When Li on Zn's site in ZnBeSnSiN4 (space group I-4) is calculated with r²SCAN, against HSE06's band edges, the defect's acceptor level, above the valence-band top is 0.79 eV and the defect's deepest level, from the nearer band edge is 0.79 eV. We ran r²SCAN+rVV10 on the (011) surface of Er2RhSi3 (space group Fddd) and found that its work function is 3.8 eV. When O6TiY3 (space group Ia-3) is calculated with r²SCAN+U, the shear modulus is 57 GPa and the Young's modulus is 153 GPa. We ran r²SCAN+rVV10 on InSnTe2 (space group R-3m) and found that its energy of formation is -0.3 eV per atom. When DyNO4 (space group Aem2) is calculated with hybrid DFT (HSE06) (remark: 4f levels left out), the computed least direct gap is 4.72 eV. When yttrium(III) selenide (Y2Se3) (space group Fddd) is calculated with hybrid DFT (HSE06), the computed band gap is 2.1 eV. We ran DFT (r2SCAN) on AlLa2Rh2 (space group C2/c) and found that its net moment is 0.0 μB per atom. We ran r²SCAN+D4 on Cu2HO3SSeY2 (space group R3m) and found that its shear modulus is 36 GPa and its Young's modulus is 94 GPa. When GaTe4Tm5 (space group C2/m) is calculated with DFT (r2SCAN), the energy of formation is -1.4 eV per atom. We ran DFT (r2SCAN) on B2CdHg3In2O10 (space group Pbam) and found that its energy of formation is -1.5 eV per atom. We ran r²SCAN+rVV10 on CsSSe (space group P21/c) and found that its shear modulus is 8 GPa and its Young's modulus is 20 GPa. When Be2BiPbSi2Zr3 (space group P3m1) is calculated with DFT (r2SCAN), the net moment is 0.0 μB per atom. When Hg2Ni3O8 (space group C2/m) is calculated with r²SCAN+U, the energy of formation is -0.6 eV per atom. We ran DFT (r2SCAN) on CuGaMg30O72V16 (space group P3) and found that its energy of formation is -2.7 eV per atom. We ran r²SCAN, against HSE06's band edges on a hydrogen interstitial defect in NPW (space group P63mc) and found that its defect's donor level, below the conduction-band bottom is 0.13 eV, its defect's acceptor level, above the valence-band top is 1.39 eV, its defect's deepest level, from the nearer band edge is 0.13 eV and its formation energy of interstitial H⁺ at the valence-band top is 1.49 eV. We ran r²SCAN+U on Fe2GeO7Ra2 (space group P21) and found that its energy of formation is -2.3 eV per atom. We ran r²SCAN+U on Sc7IrMo8O32 (space group C2/m) and found that its density is 5.35 g/cm³ and its energy above competing phases is 38 meV/atom. When B4Hf3Hg2 (space group P-3m1) is calculated with DFT (r2SCAN), the mean surface energy of the equilibrium shape is 1.60 J/m², the share of the equilibrium shape on its main form of face is 43 %, the flatness of the equilibrium shape is 1.96, the elongation of the equilibrium shape is 1, the sphericity of the equilibrium shape is 0.86 and the formation energy of a 5 nm particle is -0.543 eV per atom. When AsCu2Li4S8Sb (space group P-4) is calculated with DFT (r2SCAN), the electronic permittivity by r2SCAN is 6.20. We ran hybrid DFT (HSE06) on Cu2CdSiO4 (space group I-42m) and found that its computed band gap is 0.5 eV. When CuLa3O6 (space group P2/m) is calculated with r²SCAN+U, the net moment is 0.0 μB per atom. We ran DFT (r2SCAN) on the (10-11) surface of La2CuGa3 (space group P6/mmm) and found that its surface energy is 1.1 J/m². We ran DFT (r2SCAN) on AgC8CdLi2 (space group P-6m2) and found that its energy of formation is 0.0 eV per atom. When Al2CoNi5 (space group I4/mmm) is calculated with DFT (r2SCAN), the shear modulus is 94 GPa and the Young's modulus is 244 GPa.